[ωB97M-V//ωB97X-D3(BJ)] bimolecular metathesis of gaseous SiH(CH3)2(N(CH3)2) and Al(CH3)3 to gaseous Si(CH3)3(N(CH3)2) and AlH(CH3)2 (remark: not checked against measurements): activation enthalpy at 298 K (from separated reactants, singlet path) = 63.4 kJ/mol
[r2SCAN-D4//ωB97X-D3(BJ)] metathesis reaction GeH4 + Al(C2H5)3 → GeH3CH2CH3 + AlH(C2H5)2 in the gas phase (remark: not checked against measurements): activation enthalpy at 298 K (from separated reactants, singlet path) = 90.6 kJ/mol
[ωB97M-V//ωB97X-D3(BJ)] the gas-phase insertion SiH(N(CH3)2)3 + GeH2 → CH3N(CH3)Si(GeH3)(N(CH3)2)N(CH3)CH3 (remark: this method missed its lab check on activation energies): activation enthalpy at 298 K (from separated reactants, singlet path) = -35.1 kJ/mol
[PW6B95-D3(BJ)//ωB97X-D3(BJ)] gas-phase ligand exchange RhCl3 + Si(CH3)3(N(CH3)2) → Rh(N(CH3)2)Cl2 + SiCl(CH3)3 (remark: not checked against measurements; a ground state's spin is unsure): activation enthalpy at 298 K (from separated reactants, triplet path) = -49.7 kJ/mol